Calculated properties

chalcopyrite ZnSiP2 (space group I-42d)
functional: r2SCAN
volume: 19 Å³ per atom